DFT results

pyrochlore Lu2V2O7 (Fd-3m) | r2SCAN+U with the gap of HSE06, with independent particles | film's extinction coefficient k at 365 nm: 0.18 | film's refractive index n at 365 nm: 2.49
V (No. 223) | r2SCAN+rVV10, with independent particles | film's extinction coefficient k at 365 nm: 3.15 | film's refractive index n at 365 nm: 3.55
BaCu2(AsO4)2 (No. 14) | r2SCAN with the gap of HSE06, with independent particles | film's extinction coefficient k at 365 nm: 0.00 | film's refractive index n at 365 nm: 1.91
Tm3GaN (No. 221) | r2SCAN, with independent particles | film's extinction coefficient k at 365 nm: 2.61 | film's refractive index n at 365 nm: 2.00